Calculations on the C-O pair (C_i–O_i) in diamond cubic silicon (charge +1, spin 1/2, about Cs symmetry, nucleus: Si with 4 Si at 2.32 to 2.36 Å, 3.38 Å from the atom with the most spin, mean of 2 alike) with DD-PBE0 on HSE06 geometries (remark: sensitive to the k-mesh; rough, as it's sensitive to the k-mesh; the isotropic part lacks core polarization) yield a Fermi-contact hyperfine coupling a for silicon-29 of -41.8 MHz and an axial spin-dipolar term b of the ²⁹Si A-tensor (A∥ = a_iso + 2b) of -5.04 MHz.